Formula & Symmetry & System & Functional & Interatomic distance of the Ge-Ge neighbours stretched most by the load at 10% strain in compression [angstrom] & Interatomic distance of the Ge-Ge neighbours stretched most by the load at 12% strain in compression [angstrom] & Interatomic distance of the Ge-Ge neighbours stretched most by the load at 14% strain in compression [angstrom] & Interatomic distance of the Ge-Ge neighbours stretched most by the load at 16% strain in compression [angstrom] & Interatomic distance of the Ge-Ge neighbours stretched most by the load at 18% strain in compression [angstrom] & Interatomic distance of the Ge-Ge neighbours stretched most by the load at 20% strain in compression [angstrom] \\
\hline
germanium & Fd3̄m & [100] compression with full transverse and shear relaxation & r2SCAN & 2.437 & 2.437 & 2.439 & 2.442 & 2.445 & 2.450 \\